transition-state theory on optB88-vdW//r2SCAN+rVV10 (no better than guessing on published processes) run on (2×1)-reconstructed Si0.5Ge0.5(100) with every dimer atom capped by one H, versus a-SiO2 bearing 4.1 OH nm⁻², initial uptake of RuO4 with no inhibitor, P_prec = 10 Pa (remark: r2SCAN+rVV10 missed its lab check on sticking probabilities; first steps on ideal surfaces, not a film's selectivity; one patch of a glass that a learned potential made; the limits are for a further step that takes 1 s or no time; the slab has a lower form; this approach missed its lab check on selectivity) finished: lower limit of the log10 uptake rate ratio (H-terminated SiGe to SiO2) at 150 °C = 10.1, lower limit of the log10 uptake rate ratio (H-terminated SiGe to SiO2) at 250 °C = 9.0, lower limit of the log10 uptake rate ratio (H-terminated SiGe to SiO2) at 350 °C = 8.1, log10 relative uptake rate on H-terminated SiGe vs. SiO2 at 150 °C (upper limit) = 22.2, log10 relative uptake rate on H-terminated SiGe vs. SiO2 at 250 °C (upper limit) = 21.0, log10 relative uptake rate on H-terminated SiGe vs. SiO2 at 350 °C (upper limit) = 20.1